At the r²SCAN with HSE06 band edges level, the Mg self-interstitial (Mg_i) in perovskite KMgF3 in Pm-3m, no. 221 (remark: further charges may be stable) shows an unpaired electron count at charge +2 of 0.00, an unpaired electron count at charge +1 of 1 and an unpaired electron count at charge 0 of 0.00.
According to r²SCAN with HSE06 band edges, a Ni substitutional on Al (Ni_Al) in BaAl2O(BO3)2 in R32, no. 155 has an unpaired electron count at charge +1 of 4, an unpaired electron count at charge 0 of 3, an unpaired electron count at charge -1 of 2 and an unpaired electron count at charge -2 of 1.